Sr<sub>2</sub>ScNbO<sub>6</sub> (strontium scandium niobium oxide) [P4/mbm, No. 127] by SevenNet-l3i5 (machine-learned potential) -> V/N 13.6 Å3/atom
Ca<sub>3</sub>Y intermetallic [Cmmm, No. 65] by optB88-vdW (remark: doubtful: it includes the strain energy of another functional's geometry) -> energy per atom referenced to the P4/nmm structure 53.92 meV per atom
Sn<sub>6</sub>S<sub>2</sub>PoTe<sub>3</sub> [C2/m, No. 12], +1.5% uniaxial strain along [010] by r²SCAN -> maximum first-shell Po–neighbour separation r<sub>max</sub> 3.206 angstrom
Ta<sub>5</sub>Cr<sub>2</sub> intermetallic [R-3m, No. 166] by PET-OMat-S (machine-learned potential) -> B<sub>0</sub> 198 GPa
rhenium hexafluoride [P-31m, No. 162] by EV93 -> largest atomic spin magnetic moment 0.864 μ_B
Nb<sub>3</sub>P<sub>2</sub> (niobium phosphide) [P4/mbm, No. 127] by r²SCAN -> density of states within about 0.2 eV of the Fermi energy 0.621 states/eV per atom
Fe<sub>2</sub>Co<sub>3</sub>Cu<sub>3</sub> intermetallic [P-4m2, No. 115], +2% uniaxial strain along [110], other dimensions held by EAM (force field) -> E(ε) − E(0) 2.976 meV per atom, longitudinal stress in uniaxial tension (+) or compression (−) 3.900 GPa
Pb<sub>4</sub>CdS<sub>3</sub>Se<sub>2</sub> [I4/mmm, No. 139] by GGA-PBEsol -> V/N 25.9 Å3/atom